## AuPb$_2$/β-Ga$_2$O$_3$ (001) metal-semiconductor junction
r2SCAN meta-GGA results
specific interface energy γ$_i$: 1.27 J/m^2

## α-FeSi$_2$/Si (110) metal-semiconductor junction, with segregated Li
r2SCAN meta-GGA results
specific interface energy γ$_i$: 0.87 J/m^2